Calculated properties

2H-AlN, Sc_Al-H_i pair, charge 0, spin 1/2, about Cs symmetry, nucleus: N with 4 Al at 1.88 to 1.91 Å, 2.33 Å from the atom with the most spin by PBEsol on HSE06 geometries (remark: this charge is never the stable one) → isotropic hyperfine parameter A_iso of ¹⁴N 6.27 MHz, axial part b of the ¹⁴N hyperfine interaction (A∥ = a_iso + 2b) 2.91 MHz, ¹⁴N quadrupole coupling constant e²qQ/h 0.07 MHz, net unpaired spin inside the atomic Voronoi polyhedron 0.055 electrons
wurtzite GaN [P63mc, hexagonal], Ag_Ga center, charge -1, spin 1/2, about C3v symmetry, nucleus: N with 3 Ga at 1.92 to 1.93 Å and 1 Ag at 2.14 Å, with the most spin by PBEsol on HSE06 geometries → isotropic hyperfine parameter A_iso of ¹⁴N 22.3 MHz, axial part b of the ¹⁴N hyperfine interaction (A∥ = a_iso + 2b) 15.8 MHz, ¹⁴N quadrupole coupling constant e²qQ/h 1.57 MHz, net unpaired spin inside the atomic Voronoi polyhedron 0.326 electrons
h-BN, Si_B-H_i pair, at the measured lattice, charge +1, spin 1/2, about Cs symmetry, nucleus: N with 3 B at 1.45 to 1.46 Å, 2.84 Å from the atom with the most spin by r2SCAN on HSE06 geometries (remark: this charge is never the stable one; in a test radical the isotropic part was over 25% off the all-electron value) → isotropic hyperfine parameter A_iso of ¹⁴N 20.7 MHz, axial part b of the ¹⁴N hyperfine interaction (A∥ = a_iso + 2b) 5.26 MHz